2H-SiC, wurtzite-type initial configuration by non-SCC DFTB (tight binding) => relative energy vs. the R3m polymorph 8.99 meV/atom
cubic SrTiO3 by PBEsol => relative energy vs. the R3m polymorph 0.19 meV/atom
2H-ZnS by PET-OMat-S (machine-learned potential) => relative energy vs. the R3m polymorph 1.88 meV/atom
zinc blende Si0.5Sn0.5 by LDA (remark: doubtful: it includes the strain energy of another functional's geometry) => relative energy vs. the R3m polymorph -2.22 meV/atom
tetragonal BaTiO3 by r²SCAN (remark: doubtful: it includes the strain energy of another functional's geometry) => relative energy vs. the R3m polymorph 0.80 meV/atom
orthorhombic perovskite KNbO3, relaxed from orthorhombic Amm2 by PBE => relative energy vs. the R3m polymorph 0.07 meV/atom